Calculated properties

| Formula | Space group | Functional | Result | observed |
|---|---|---|---|---|
| Al3B3N5P | P3m1 | PBE+D3(BJ) | elastic constant C44 -0.52 GPa | - |
| SnSi2Ge3 | I-4m2 | GFN1-xTB (tight binding) | elastic constant C44 35.99 GPa | - |
| yttrium aluminum nitride YAlN2 | R-3m | PET-OMAD-S (machine-learned potential) | elastic constant C44 97.22 GPa; Poisson's ratio νH in the Hill approximation 0.296; longitudinal sound speed in the polycrystalline material 7.827 km/s; shear sound speed (polycrystalline) 4.210 km/s; Debye characteristic temperature from elastic data 624.8 K | - |
| intermetallic Pb2Bi | P6_3/mmc | PET-OMAD-S (machine-learned potential) | elastic constant C44 0.87 GPa; Poisson's ratio νH in the Hill approximation 0.457 | - |
| GaInN2 | R-3m | PET-OMat-S (machine-learned potential) | elastic constant C44 89.57 GPa; Poisson's ratio νH in the Hill approximation 0.331; longitudinal sound speed in the polycrystalline material 5.809 km/s; shear sound speed (polycrystalline) 2.918 km/s; Debye characteristic temperature from elastic data 432.7 K | - |
| SnSi5 | P3m1 | GFN1-xTB (tight binding) | elastic constant C44 30.03 GPa | - |
| Pt | Fm-3m | RPBE | elastic constant C44 57.20 GPa; Poisson's ratio νH in the Hill approximation 0.399; longitudinal sound speed in the polycrystalline material 3.819 km/s; shear sound speed (polycrystalline) 1.564 km/s; Debye characteristic temperature from elastic data 209.6 K | C44 76.5 GPa (fcc), Poisson's ratio 0.38 (fcc, commercial purity), longitudinal speed of sound 3.96 km/s (polycrystal, 293 K), transverse speed of sound 1700 m/s (298 K, approximate typical value), Debye temperature 240 K (calorimetric, low-temperature limit) |
| intermetallic ThFe4Al8 | I4/mmm | PET-OMat-S (machine-learned potential) | elastic constant C44 63.17 GPa; Poisson's ratio νH in the Hill approximation 0.222; longitudinal sound speed in the polycrystalline material 6.347 km/s; shear sound speed (polycrystalline) 3.795 km/s; Debye characteristic temperature from elastic data 507.0 K | - |